Relaxed structures from a DFT study of randomly placed W atoms on Hf sites in HfN (Fm-3m); 12.0 per 100 lattice sites, or 24% of the Hf sites

They can include metastable forms, forms that only their symmetry keeps from distorting, and reference structures, such as a clean host or a free molecule. Many lattices were held, and may come from another functional. Learned potentials proposed many of the starting structures, and made any amorphous part.

A periodic cell (79 Hf, 104 N and 25 W atoms), relaxed in PBEsol with the lattice free:
208
Lattice="6.6855 -8.9119 6.6837 -11.1321 -6.6608 0.0204 4.4648 -6.6467 -11.0975" pbc="T T T"
N -0.015 -11.09 -8.963
Hf -4.406 -13.286 -8.865
Hf -0.047 -13.303 -8.855
N -4.449 -11.108 -8.929
N 2.229 -8.853 -8.891
Hf 4.51 -8.899 -8.875
N -2.224 -8.848 -8.861
N 4.445 -6.672 -8.869
Hf 2.148 -6.605 -8.948
N -4.444 -15.51 -8.765
N -2.238 -13.327 -8.762
Hf -2.208 -11.121 -8.85
Hf 2.169 -11.081 -8.776
Hf -0.012 -8.905 -8.791
N 0.082 -17.774 -6.651
N -2.219 -15.463 -6.703
N 4.528 -13.299 -6.679
Hf 4.546 -11.11 -6.651
W -4.522 -10.989 -6.719
W 0.127 -10.993 -6.74
W 2.109 -9.005 -6.661
N 4.411 -8.894 -6.67
N 2.201 -6.759 -6.676
Hf -0.011 -6.578 -6.653
Hf -4.352 -15.626 -6.585
Hf -0.061 -15.59 -6.613
N 2.226 -15.55 -6.605
N -4.463 -13.29 -6.65
N 0.029 -13.268 -6.634
Hf 2.291 -13.34 -6.574
Hf -2.229 -13.212 -6.584
N 2.316 -11.157 -6.595
N -6.697 -11.101 -6.628
N -2.177 -11.051 -6.574
N 6.806 -11.105 -6.626
Hf -2.281 -8.892 -6.595
N -0.073 -8.805 -6.649
N -4.418 -8.688 -6.632
Hf 4.426 -6.669 -6.621
Hf 2.272 -4.474 -6.602
W -2.093 -17.625 -6.549
Hf 6.755 -13.259 -6.441
Hf 2.292 -19.995 -4.461
N -2.367 -17.983 -4.488
Hf 4.526 -17.795 -4.467
W -2.329 -15.748 -4.504
W 6.707 -15.745 -4.467
W 4.327 -13.345 -4.532
N -4.413 -11.063 -4.468
N 0.029 -11.075 -4.493
N -6.671 -8.881 -4.531
Hf 0.021 -8.879 -4.495
Hf 4.386 -8.831 -4.482
N -4.451 -6.653 -4.543
N 0.036 -6.659 -4.455
N 0.11 -19.993 -4.395
N 6.717 -17.863 -4.376
Hf -0.06 -17.793 -4.439
N 2.238 -17.761 -4.391
N 8.887 -15.612 -4.426
N -0.034 -15.549 -4.4
Hf 2.274 -15.499 -4.406
N 4.507 -15.547 -4.371
Hf 11.11 -15.539 -4.432
N -4.509 -15.448 -4.436
N -2.215 -13.528 -4.426
W 9.075 -13.478 -4.39
Hf -0.064 -13.273 -4.437
Hf -4.372 -13.225 -4.443
Hf 2.269 -11.162 -4.431
Hf -6.671 -11.094 -4.394
N 4.499 -11.109 -4.446
Hf -4.444 -8.867 -4.423
N -2.211 -8.923 -4.434
N 2.211 -8.888 -4.443
W 2.354 -6.63 -4.428
N 4.559 -6.642 -4.413
Hf 0.039 -4.439 -4.362
N 2.254 -4.415 -4.381
W -2.196 -11.238 -4.331
W 6.68 -10.941 -4.319
W -2.276 -6.588 -4.283
N 6.645 -13.371 -4.249
N 2.154 -13.32 -4.245
W -6.562 -8.892 -2.378
Hf -2.272 -17.829 -2.27
Hf -4.431 -15.586 -2.265
N 6.643 -15.611 -2.257
Hf -2.24 -13.31 -2.251
N 4.394 -13.326 -2.287
N -0.003 -8.902 -2.256
Hf -2.174 -4.457 -2.263
W -0.019 -2.264 -2.295
Hf 0.017 -20.023 -2.194
N -0.015 -17.773 -2.195
N -2.202 -15.582 -2.245
N 2.254 -15.577 -2.214
Hf 0.049 -15.51 -2.157
Hf 4.454 -15.448 -2.165
N -4.444 -13.322 -2.2
N -0.043 -13.325 -2.247
N 8.876 -13.343 -2.182
N 2.246 -11.18 -2.197
Hf 4.512 -11.187 -2.24
N 6.692 -11.213 -2.206
Hf -4.478 -11.056 -2.181
N -2.237 -11.084 -2.152
Hf -0.001 -11.134 -2.2
N -4.394 -8.859 -2.212
Hf -2.211 -8.861 -2.239
Hf 2.215 -8.863 -2.189
N 4.45 -8.905 -2.238
Hf -4.486 -6.67 -2.233
Hf -0.003 -6.674 -2.228
Hf 4.447 -6.666 -2.219
N 2.222 -6.632 -2.189
N 0.036 -4.471 -2.172
Hf 2.263 -4.367 -2.152
Hf 2.251 -17.833 -2.147
N -6.678 -11.071 -2.142
N -8.859 -8.868 -2.069
N -2.249 -6.653 -2.128
N -6.665 -6.638 -2.079
W 2.069 -13.407 -1.994
W 6.674 -13.44 -2.037
N -6.73 -9.02 -0.178
W 2.079 -15.34 -0.069
W -0.03 -13.367 -0.088
W 4.749 -13.253 -0.08
Hf -4.512 -4.464 -0.078
N -2.184 -17.809 0.021
Hf 0.075 -17.811 0.022
N -4.423 -15.57 0.006
Hf -2.224 -15.567 0.041
Hf -4.503 -13.292 0.034
N -2.224 -13.348 0.014
N 2.714 -13.329 0.027
W -6.566 -11.278 0.045
Hf 2.181 -11.207 0.006
Hf 6.69 -11.194 -0.017
N -4.388 -11.091 0.025
Hf -2.192 -11.126 0.034
N -0.012 -11.135 0.035
N 4.455 -11.098 0.011
Hf -4.524 -8.878 -0.006
N -2.271 -8.896 0.012
Hf 0.002 -8.886 0.033
N 2.248 -8.914 0.005
Hf 4.48 -8.921 0.024
N 4.436 -6.768 0
N -4.518 -6.663 0
Hf -2.207 -6.672 0.013
N -8.966 -6.645 0.031
N 0.018 -6.644 0.027
N -6.69 -4.558 -0.009
N -2.219 -4.433 -0.002
Hf 0.062 -4.417 0.045
Hf -2.253 -2.227 -0.036
N 0.043 -2.205 -0.038
N -0.036 -15.564 0.075
N 4.42 -15.496 0.086
N 6.864 -13.345 0.149
W -8.822 -8.797 0.144
W -6.785 -6.797 0.146
Hf 2.255 -6.624 0.057
N 2.357 -4.365 0.073
N 4.51 -13.354 2.138
Hf -6.748 -8.892 2.111
N 0.033 -13.388 2.205
Hf 2.233 -13.396 2.186
Hf -4.509 -11.105 2.234
N -2.219 -11.129 2.238
N 6.719 -11.142 2.174
N -4.486 -8.892 2.245
Hf 2.223 -8.898 2.206
Hf 4.443 -6.621 2.207
N -0.125 -4.448 2.238
W 2.066 -4.386 2.201
Hf -2.203 -17.758 2.325
Hf -4.434 -15.585 2.294
N -2.192 -15.571 2.281
Hf 0.016 -15.579 2.299
Hf -2.184 -13.363 2.274
N -4.443 -13.341 2.273
Hf 0.058 -11.175 2.285
N -6.809 -11.082 2.313
N 2.271 -11.132 2.293
Hf 4.503 -11.143 2.265
Hf -2.219 -8.888 2.256
N 0.012 -8.904 2.288
N 4.453 -8.9 2.28
N -2.231 -6.658 2.253
Hf 0.047 -6.643 2.255
N 2.249 -6.62 2.319
N 2.248 -13.259 4.413
N -4.442 -15.573 4.492
Hf -2.143 -15.616 4.524
N -2.265 -13.375 4.465
Hf -4.508 -13.318 4.512
W -0.032 -13.252 4.465
N 4.409 -11.156 4.465
Hf -2.185 -11.145 4.464
N 0.002 -11.058 4.457
W 2.149 -10.961 4.533
Hf 4.427 -8.928 4.506
Hf 0.071 -8.844 4.523
N 2.249 -8.795 4.452
N 4.463 -6.608 4.48

A periodic cell (79 Hf, 104 N and 25 W atoms), relaxed in PBEsol with the lattice free:
208
Lattice="-11.1169 0.0021 -6.6658 -4.442 8.8763 8.8771 4.4557 8.9112 -8.9052" pbc="T T T"
W -4.295 8.787 -13.537
N -6.56 8.81 -13.397
N -4.438 8.899 -11.303
Hf -8.808 6.692 -11.163
Hf -4.419 6.688 -11.066
N -8.856 8.907 -11.15
Hf -6.578 8.907 -11.129
Hf -2.276 8.917 -11.076
N 0.001 8.921 -11.096
N -6.622 11.128 -11.12
N -6.621 6.713 -11.022
W -4.368 11.042 -10.983
W -4.354 9.112 -9.07
W -2.042 6.604 -9.018
W -2.366 11.111 -8.978
N -6.669 13.371 -8.995
Hf -8.904 4.43 -8.944
N -6.723 4.437 -8.893
N -8.861 6.673 -8.9
N -4.266 6.863 -8.895
N -2.234 8.825 -8.886
Hf -8.887 8.917 -8.888
N -6.594 8.926 -8.917
Hf -0.04 8.916 -8.862
N 2.144 8.932 -8.885
N -8.877 11.154 -8.933
Hf -6.689 11.168 -8.85
Hf -6.561 6.654 -8.844
N -4.514 11.211 -8.837
Hf -8.862 13.381 -8.843
W -4.544 6.595 -6.795
N -11.031 6.665 -6.756
N -2.327 6.673 -6.755
N -4.447 8.837 -6.795
N -2.171 11.059 -6.75
Hf -2.189 13.276 -6.772
N -6.682 2.244 -6.676
N -8.903 4.448 -6.683
Hf -6.623 4.482 -6.659
Hf -2.316 4.538 -6.682
N -6.734 6.664 -6.678
Hf -0.044 6.675 -6.658
N 2.16 6.696 -6.721
Hf -6.58 8.842 -6.661
Hf -2.329 8.813 -6.682
N -8.872 8.89 -6.662
N -0.005 8.892 -6.686
Hf 2.312 8.871 -6.72
N -6.665 11.039 -6.664
N -11.115 11.141 -6.664
Hf -8.883 11.134 -6.667
N 2.311 11.053 -6.675
W -6.622 13.258 -6.747
N -4.394 13.317 -6.69
N -8.856 13.491 -6.667
N -6.611 15.513 -6.7
N -10.982 15.7 -6.662
Hf -8.929 2.237 -6.61
Hf -11.154 4.509 -6.572
N -4.466 4.458 -6.572
Hf -8.891 6.655 -6.639
Hf -4.472 11.103 -6.623
W 0.104 11.072 -6.64
W -8.741 15.763 -6.562
N -4.282 6.679 -4.594
Hf -11.046 2.159 -4.492
N -4.458 2.188 -4.459
Hf -6.685 2.275 -4.453
N -6.813 4.472 -4.473
N -2.304 4.488 -4.466
Hf -0.041 4.48 -4.481
W -11.108 6.575 -4.549
Hf -6.506 6.645 -4.507
N -8.851 6.687 -4.461
W -2.039 6.668 -4.492
N 0.15 6.685 -4.457
N -2.268 8.866 -4.482
Hf -0.012 8.893 -4.497
W -4.484 9.015 -4.469
Hf -6.622 11.078 -4.471
Hf -2.205 11.114 -4.477
Hf 2.182 11.168 -4.512
N -11.075 13.274 -4.48
Hf -8.868 13.341 -4.505
N -6.658 13.332 -4.461
N -2.226 13.32 -4.48
Hf -4.428 13.375 -4.466
Hf -6.717 15.568 -4.515
N -11.351 4.39 -4.438
W -9.072 4.518 -4.438
N -11.114 8.809 -4.396
Hf -8.938 8.901 -4.437
N -6.708 8.86 -4.445
Hf -11.136 11.08 -4.42
N -8.871 11.132 -4.421
N -0.006 11.137 -4.434
N -4.414 11.197 -4.445
Hf -0.026 13.396 -4.372
N -8.996 15.567 -4.437
N -4.44 15.56 -4.446
N -8.881 2.196 -4.308
W -4.506 4.369 -4.307
W -11.185 15.46 -4.33
W 0.088 15.572 -2.372
Hf -11.073 4.449 -2.327
Hf -6.647 4.41 -2.276
Hf -2.269 4.492 -2.272
Hf -8.901 6.63 -2.279
Hf -4.413 6.614 -2.301
N -11.128 6.741 -2.304
N -6.656 6.653 -2.272
Hf -0.032 6.668 -2.301
Hf -2.226 8.838 -2.262
N -4.434 8.872 -2.258
N -2.217 11.084 -2.272
N -4.467 13.342 -2.253
N -6.66 15.582 -2.324
N -6.654 2.192 -2.241
N -2.249 2.246 -2.189
Hf -0.005 2.203 -2.204
Hf -4.447 2.27 -2.249
N -8.87 4.359 -2.226
N -0.013 4.449 -2.211
N -2.233 6.662 -2.205
N -8.908 8.875 -2.237
Hf -6.626 8.889 -2.234
N 0.012 8.906 -2.241
W -11.165 9 -2.154
W -13.272 11.047 -2.184
Hf -8.841 11.112 -2.193
N -6.659 11.136 -2.241
Hf -4.44 11.133 -2.249
Hf 0.01 11.141 -2.225
N -11.071 11.19 -2.234
W -2.236 13.306 -2.183
Hf -11.064 13.392 -2.245
N -8.872 13.352 -2.22
N 0.01 13.376 -2.202
Hf -4.468 15.55 -2.182
N -2.178 15.56 -2.23
N -4.444 4.427 -2.057
Hf -6.686 13.378 -2.124
N -6.69 4.363 -0.053
N -4.27 6.72 -0.087
Hf -13.334 8.881 -0.079
Hf -2.192 11.154 -0.064
Hf -2.095 15.585 -0.052
W -0.115 0.163 -0.013
N -4.59 2.272 0.04
N -0.053 2.347 -0.004
Hf -8.947 4.48 0.017
N -2.276 4.568 0.024
Hf -6.603 6.588 -0.023
Hf -11.153 6.678 0.01
N -8.895 6.669 -0.046
N -6.684 8.755 -0.04
Hf -0.022 8.844 -0.01
N -11.108 8.889 0.049
Hf -8.884 8.889 -0.038
Hf -4.478 8.918 -0.008
N -2.251 8.978 -0.041
W -6.622 10.956 -0.027
N -13.341 11.093 0.05
Hf -11.136 11.088 -0.05
N -4.407 11.143 -0.031
N -8.862 11.229 0.004
N -6.76 13.233 0.034
Hf -4.463 13.385 -0.012
N -2.212 13.367 0.028
Hf 0.016 13.449 -0.036
W -8.97 13.466 0.01
N -4.299 15.583 0.012
Hf -2.283 2.264 0.066
W -4.485 4.57 0.148
N -13.35 6.679 0.086
W -2.047 6.814 0.077
Hf -4.44 6.619 2.112
N -13.478 8.928 2.141
W -2.469 4.261 2.164
N -2.188 6.483 2.201
N -6.666 6.637 2.245
Hf -8.881 6.666 2.195
Hf -2.19 8.835 2.175
Hf -11.178 8.892 2.227
N -8.908 8.903 2.199
Hf -6.643 8.907 2.172
N -4.406 8.859 2.208
Hf -8.86 11.111 2.194
Hf -4.465 11.111 2.195
N -2.229 11.087 2.217
N -6.669 11.157 2.204
N -4.461 13.34 2.189
Hf -2.17 13.354 2.237
N -4.537 4.346 2.306
N -4.421 6.671 4.326
N -2.224 4.44 4.42
Hf -2.249 6.617 4.435
N -2.23 8.832 4.389
Hf -8.875 8.856 4.436
N -6.663 8.886 4.442
Hf -4.463 8.864 4.429
Hf -6.698 11.131 4.441
N -4.416 11.107 4.433
N -2.227 13.286 4.419
Hf -6.605 6.625 4.498
N -11.05 8.888 4.458
N -4.417 8.844 6.676
Hf -6.61 8.889 6.71

A periodic cell (79 Hf, 104 N and 25 W atoms), relaxed in PBEsol with the lattice free:
208
Lattice="-0.0442 -8.8982 8.8981 -4.4306 8.8636 8.8856 -13.3534 -2.2671 -2.2009" pbc="T T T"
Hf -11.093 -2.281 0.049
N -13.34 -2.245 0.004
W -6.595 -2.155 0.027
Hf -8.905 -0.029 0.033
Hf -4.468 0.008 0.035
N -11.125 -0.034 0.052
N -8.819 -2.25 0.218
N -8.931 -4.4 2.139
Hf -11.077 -4.483 2.22
Hf -13.386 -2.274 2.233
Hf -4.484 -2.258 2.188
N -6.749 -2.225 2.244
N -2.244 -2.223 2.212
Hf -0.017 -2.234 2.236
N -4.509 -0.071 2.25
N -13.335 -0.027 2.242
Hf -6.739 -0.032 2.228
Hf -2.266 0.024 2.232
N -8.883 0.07 2.208
W -4.315 2.108 2.154
N -6.637 2.185 2.247
N -13.34 -4.513 2.281
N -11.177 -2.25 2.253
Hf -11.045 -0.052 2.282
N -11.15 2.193 2.268
W -8.976 -2.162 2.417
W -8.902 -0.19 4.329
Hf -8.927 -4.565 4.431
Hf -2.252 -2.252 4.436
N -8.917 2.108 4.381
Hf -15.579 2.176 4.435
N -13.332 2.201 4.434
N -4.518 2.214 4.442
Hf -2.276 2.204 4.443
N -2.218 4.353 4.399
Hf -13.319 -8.916 4.521
N -13.375 -6.72 4.484
Hf -11.146 -6.736 4.496
Hf -6.72 -6.664 4.47
Hf -13.4 -4.527 4.524
N -11.156 -4.488 4.49
N -6.701 -4.463 4.463
Hf -4.469 -4.508 4.485
N -2.242 -4.486 4.486
N -13.36 -2.284 4.508
Hf -11.079 -2.262 4.451
Hf -6.744 -2.252 4.497
N -4.516 -2.249 4.465
N -15.482 -0.056 4.47
N -11.112 -0.05 4.529
N -6.71 -0.064 4.484
Hf -13.347 -0.045 4.536
Hf -4.471 0.017 4.473
N -2.26 -0.008 4.476
Hf -11.092 2.138 4.502
Hf -6.726 2.125 4.463
N -15.539 4.399 4.51
N -11.137 4.367 4.465
N -8.928 -6.746 4.584
N -8.907 -2.353 4.577
W -4.32 -6.818 6.552
N -2.273 -2.23 6.637
N -11.156 -2.137 6.622
N -9.066 -0.07 6.563
W -13.247 2.021 6.609
N -6.542 2.242 6.64
N -13.328 4.253 6.627
Hf -6.685 4.405 6.621
N -4.449 4.422 6.624
Hf -13.383 -11.141 6.693
W -11.094 -8.98 6.674
N -8.896 -8.957 6.703
N -13.385 -8.873 6.686
N -11.257 -6.7 6.711
Hf -8.94 -6.704 6.707
N -6.628 -6.716 6.68
N -2.172 -6.684 6.711
W -13.522 -6.645 6.747
N -4.471 -4.633 6.709
N -13.331 -4.472 6.737
N -8.924 -4.485 6.678
W -6.677 -4.47 6.741
Hf -4.484 -2.344 6.732
Hf -8.926 -2.248 6.737
N -6.686 -2.163 6.681
Hf -15.653 -0.089 6.71
N -13.442 -0.13 6.719
N -4.563 -0.044 6.666
Hf -2.27 -0.006 6.695
W -11.279 0.114 6.747
W -6.824 0.114 6.712
N -15.499 2.142 6.673
Hf -8.831 2.126 6.684
N -11.059 2.248 6.674
W -4.281 2.209 6.725
Hf -15.528 4.374 6.726
Hf -11.135 4.435 6.702
N -8.915 4.391 6.656
N -15.544 6.568 6.679
Hf -8.929 6.612 6.702
Hf -11.148 -4.423 6.761
Hf -2.222 -4.438 6.755
Hf -13.353 -2.275 6.774
Hf -13.33 6.569 6.824
Hf -13.367 -8.902 8.847
N -8.917 -6.715 8.826
N -4.514 -6.58 8.806
W -4.696 -4.361 8.823
W -11.163 -2.386 8.752
W -2.124 -2.371 8.805
Hf -11.185 2.18 8.838
Hf -6.655 2.157 8.828
W -13.435 4.466 8.801
N -2.27 -8.879 8.86
N -6.729 -8.849 8.919
N -13.381 -6.663 8.95
Hf -11.147 -6.716 8.913
Hf -2.357 -6.677 8.902
Hf -6.662 -6.644 8.897
N -6.823 -4.488 8.929
N -2.442 -4.498 8.905
N -15.598 -4.374 8.899
N -8.944 -2.285 8.945
Hf -6.685 -2.318 8.886
N -4.379 -2.195 8.89
W -15.707 -2.128 8.885
Hf -13.283 -0.077 8.898
N -11.119 -0.092 8.935
Hf -8.927 -0.079 8.889
N -6.691 -0.068 8.896
N -2.227 -0.128 8.91
N -15.49 0.033 8.876
Hf -4.459 0.007 8.866
Hf -15.471 2.213 8.912
N -13.327 2.201 8.941
N -8.94 2.165 8.89
N -15.618 4.39 8.909
N -11.171 4.437 8.889
Hf -8.868 4.419 8.888
N -6.666 4.403 8.866
Hf -4.464 4.363 8.857
Hf -6.641 6.649 8.881
N -8.814 6.655 8.871
N -4.422 6.653 8.857
N -11.19 -4.538 8.965
Hf -8.993 -4.501 8.984
Hf -13.406 -4.404 8.977
N -4.487 2.176 8.989
N -13.424 -2.233 9.057
W -8.986 -6.607 10.974
N -4.5 -4.534 11.029
N -10.969 -2.264 11.004
Hf -15.558 -0.107 11.038
Hf -11.226 4.432 11.042
Hf -13.414 -6.7 11.138
N -2.195 -6.646 11.113
N -13.425 -4.465 11.15
Hf -6.758 -4.517 11.137
Hf -2.244 -4.438 11.057
N -15.461 -2.386 11.091
N -6.565 -2.301 11.093
Hf -4.416 -2.279 11.064
W -8.712 -2.131 11.105
Hf -11.162 -0.142 11.145
Hf -6.734 -0.089 11.1
N -4.509 -0.051 11.08
N -13.353 -0.005 11.106
N -8.945 0.009 11.138
N -15.559 2.135 11.133
N -11.132 2.17 11.096
Hf -8.915 2.19 11.097
N -6.609 2.158 11.112
N -4.405 4.347 11.081
N -8.947 4.4 11.136
Hf -6.666 4.401 11.108
W -15.653 -4.632 11.199
Hf -11.141 -4.41 11.165
N -8.97 -4.36 11.154
W -4.292 2.122 11.244
W -13.227 -2.264 11.267
W -13.32 2.225 11.325
W -11.257 -2.309 13.205
Hf -8.966 -4.465 13.321
N -6.711 -4.498 13.307
Hf -4.469 -4.493 13.31
Hf -13.383 -4.426 13.312
N -9.015 -2.265 13.326
N -4.52 -2.256 13.303
Hf -6.744 -2.226 13.298
N -15.571 -0.084 13.297
Hf -13.391 -0.08 13.338
N -6.634 -0.026 13.295
Hf -4.381 -0.031 13.275
N -8.94 2.159 13.275
Hf -4.466 4.377 13.281
Hf -15.587 -2.276 13.359
N -11.143 -0.067 13.352
Hf -8.904 -0.044 13.387
Hf -6.705 2.159 13.389
N -4.455 2.165 13.41
N -13.4 -2.251 13.473
N -11.181 -2.296 15.497
N -6.704 -2.245 15.543
Hf -4.42 -2.246 15.506
W -6.806 -0.024 15.503
N -4.505 -0.03 15.535
Hf -11.156 -0.123 15.592
N -8.985 -0.094 15.604
